{"formula": "P63/mmc GaS(0001) on P21/m V2O5(001)", "xc": "r2SCAN+rVV10 with HSE06 band edges", "valence band offset E_v(GaS) − E_v(V2O5) [eV]": 2.33, "conduction band offset E_c(GaS) − E_c(V2O5) [eV]": 1.78}
{"formula": "F-43m GaAs(111)B on P-3m1 La2O3(0001)", "xc": "r2SCAN+rVV10 with HSE06 band edges", "valence band offset E_v(GaAs) − E_v(La2O3) [eV]": 2.57, "conduction band offset E_c(GaAs) − E_c(La2O3) [eV]": -1.39}
{"formula": "P42/mnm GeO2 (110) on a Pnma YCuS2 (100) substrate", "xc": "r2SCAN+rVV10 with HSE06 band edges", "valence band offset E_v(GeO2) − E_v(YCuS2) [eV]": -2.41, "conduction band offset E_c(GeO2) − E_c(YCuS2) [eV]": -1.31}
{"formula": "Fm-3m Na2Se (110) on a Fddd InOF (011) substrate", "xc": "r2SCAN+rVV10 with HSE06 band edges", "valence band offset E_v(Na2Se) − E_v(InOF) [eV]": 1.73, "conduction band offset E_c(Na2Se) − E_c(InOF) [eV]": 1.53}
{"formula": "Fd-3m Mg2GeO4(110) on F-43m GaAs(110)", "xc": "r2SCAN+rVV10 with HSE06 band edges", "valence band offset E_v(Mg2GeO4) − E_v(GaAs) [eV]": -2.97, "conduction band offset E_c(Mg2GeO4) − E_c(GaAs) [eV]": 0.973}
{"formula": "Pnma Tl2BeF4(100) on P63/mmc WSe2(0001)", "xc": "r2SCAN+rVV10 with HSE06 band edges", "valence band offset E_v(Tl2BeF4) − E_v(WSe2) [eV]": -1.96, "conduction band offset E_c(Tl2BeF4) − E_c(WSe2) [eV]": 1.69}
{"formula": "P63/mmc WSe2 (0001) on a F-43m InAs (110) substrate, coincidence cell 2", "xc": "r2SCAN+rVV10 with HSE06 band edges", "valence band offset E_v(WSe2) − E_v(InAs) [eV]": -0.0545, "conduction band offset E_c(WSe2) − E_c(InAs) [eV]": 1.07}
{"formula": "I4/mmm Rb2HgO2(001) on P63/mmc InSe(0001)", "xc": "r2SCAN+rVV10 with HSE06 band edges", "valence band offset E_v(Rb2HgO2) − E_v(InSe) [eV]": 0.741, "conduction band offset E_c(Rb2HgO2) − E_c(InSe) [eV]": 3.01}
{"formula": "P63/mmc BN (0001) on a P-3m1 CaCd2As2 (0001) substrate, coincidence cell 2", "xc": "r2SCAN+rVV10 with HSE06 band edges", "valence band offset E_v(BN) − E_v(CaCd2As2) [eV]": -2.70, "conduction band offset E_c(BN) − E_c(CaCd2As2) [eV]": 1.92}
{"formula": "P2/c YTaO4 (11-1) on a Fm-3m CaO (100) substrate", "xc": "r2SCAN+rVV10 with HSE06 band edges", "valence band offset E_v(YTaO4) − E_v(CaO) [eV]": -0.738, "conduction band offset E_c(YTaO4) − E_c(CaO) [eV]": -0.417}
{"formula": "Pnma MoO3(100) on P-3m1 CaMg2N2(0001)", "xc": "r2SCAN+rVV10 with HSE06 band edges", "valence band offset E_v(MoO3) − E_v(CaMg2N2) [eV]": -3.17, "conduction band offset E_c(MoO3) − E_c(CaMg2N2) [eV]": -3.27}
{"formula": "R-3m AgScO2(01-12) on P42/mnm SnO2(100), fit 2", "xc": "r2SCAN+rVV10 with HSE06 band edges", "valence band offset E_v(AgScO2) − E_v(SnO2) [eV]": 1.66, "conduction band offset E_c(AgScO2) − E_c(SnO2) [eV]": 2.33}
{"formula": "Cmce P(010) on P31c Si3N4(10-10)", "xc": "r2SCAN+rVV10 with HSE06 band edges", "valence band offset E_v(P) − E_v(Si3N4) [eV]": 1.19, "conduction band offset E_c(P) − E_c(Si3N4) [eV]": -4.56}
{"formula": "P42/mnm Bi2MgO6(110) on F-43m AlAs(110)", "xc": "r2SCAN+rVV10 with HSE06 band edges", "valence band offset E_v(Bi2MgO6) − E_v(AlAs) [eV]": -1.16, "conduction band offset E_c(Bi2MgO6) − E_c(AlAs) [eV]": -2.07}
{"formula": "Amm2 BaTiO3 (010) on an Ima2 Ba2In2O5 (100) substrate", "xc": "r2SCAN+rVV10 with HSE06 band edges", "valence band offset E_v(BaTiO3) − E_v(Ba2In2O5) [eV]": -1.78, "conduction band offset E_c(BaTiO3) − E_c(Ba2In2O5) [eV]": -0.443}
{"formula": "P3121 GeO2 (10-11) on a R-3c GaF3 (10-14) substrate", "xc": "r2SCAN+rVV10 with HSE06 band edges", "valence band offset E_v(GeO2) − E_v(GaF3) [eV]": 2.53, "conduction band offset E_c(GeO2) − E_c(GaF3) [eV]": 0.199}
{"formula": "Fm-3m Ar (100) on a Fm-3m NaF (100) substrate", "xc": "r2SCAN+rVV10 with HSE06 band edges", "valence band offset E_v(Ar) − E_v(NaF) [eV]": -2.66, "conduction band offset E_c(Ar) − E_c(NaF) [eV]": -1.08}
{"formula": "Pnma GdGaO3 (100) on a R-3c NdAlO3 (10-14) substrate", "xc": "r2SCAN+rVV10 with HSE06 band edges", "remark": "4f levels left out", "valence band offset E_v(GdGaO3) − E_v(NdAlO3) [eV]": -0.290, "conduction band offset E_c(GdGaO3) − E_c(NdAlO3) [eV]": -0.142}
{"formula": "F-43m SiGe (110) on a Pmc21 AlInN2 (100) [wurtzite (11-20)] substrate", "xc": "r2SCAN+rVV10 with HSE06 band edges", "valence band offset E_v(SiGe) − E_v(AlInN2) [eV]": 1.67, "conduction band offset E_c(SiGe) − E_c(AlInN2) [eV]": 0.161}
{"formula": "F-43m SiC (110) on a Pnma CaSnO3 (100) substrate", "xc": "r2SCAN+rVV10 with HSE06 band edges", "valence band offset E_v(SiC) − E_v(CaSnO3) [eV]": 2.48, "conduction band offset E_c(SiC) − E_c(CaSnO3) [eV]": 0.498}
{"formula": "Ama2 Sr2SnS4 (010) on an Amm2 BaTiO3 (010) substrate", "xc": "r2SCAN+rVV10 with HSE06 band edges", "valence band offset E_v(Sr2SnS4) − E_v(BaTiO3) [eV]": 1.79, "conduction band offset E_c(Sr2SnS4) − E_c(BaTiO3) [eV]": 1.86}
{"formula": "Pn-3m Cu2O (111) on a P63/m Ba4Ta2O9 (0001) substrate", "xc": "r2SCAN+rVV10 with HSE06 band edges", "valence band offset E_v(Cu2O) − E_v(Ba4Ta2O9) [eV]": 1.83, "conduction band offset E_c(Cu2O) − E_c(Ba4Ta2O9) [eV]": -1.82}
{"formula": "P4/nmm BiOBr (001) on a Fd-3m Ge (100) substrate, coincidence cell 3", "xc": "r2SCAN+rVV10 with HSE06 band edges", "valence band offset E_v(BiOBr) − E_v(Ge) [eV]": -3.04, "conduction band offset E_c(BiOBr) − E_c(Ge) [eV]": -0.920}
{"formula": "Immm Rb2PtS2 (011) on a P-3m1 La2O3 (01-11) substrate, coincidence cell 2", "xc": "r2SCAN+rVV10 with HSE06 band edges", "valence band offset E_v(Rb2PtS2) − E_v(La2O3) [eV]": 1.97, "conduction band offset E_c(Rb2PtS2) − E_c(La2O3) [eV]": -0.894}